Simulation summary

PET-MAD-S 1.6 (machine-learned potential) gives Ti2NbAl3 (Cmmm, orthorhombic) a modulus of rigidity (Hill average) of 51.07 GPa, a Young's modulus (Voigt–Reuss–Hill average) of 134.0 GPa, a νH of 0.312, a polycrystalline longitudinal sound velocity of 6.379 km/s, an aggregate shear-wave velocity VS of 3.337 km/s and a Debye temperature ΘD from the average sound velocity of 438.6 K.

DFT (PBEsol) predicts that KCaBiI6 (P312, trigonal) has a lowest Γ-point phonon frequency excluding acoustic modes (imaginary reported as negative) of 13.16 1/cm, a mean clamped-ion dielectric constant of 4.250, a polarization-averaged long-wavelength refractive index of 2.061 and a refractive index difference ne − no of -0.130.

DFT (PBEsol) predicts that CdZn3Se3Te (Pmm2) (remark: doubtful) has a mean clamped-ion dielectric constant of 8.157 and a polarization-averaged long-wavelength refractive index of 2.856.

rev-vdW-DF2 gives SnTe2 (I4/mmm) an electronic DOS in a window of about ±0.2 eV centered on the Fermi energy of 0.617 states/eV per atom.